{"formula": "BaTi12S16", "sg": "Cm, No. 8", "xc": "r2SCAN", "number of electrons in occupied 5p states per Ba atom": 6.0, "DOS-weighted average of E − EF over occupied Ba 5p states [eV]": -14.98, "number of electrons in occupied 3d states per Ti atom": 2.9, "DOS-weighted average of E − EF over occupied Ti 3d states [eV]": -2.92, "number of electrons in occupied 3p states per S atom": 4.7, "DOS-weighted average of E − EF over occupied S 3p states [eV]": -4.79}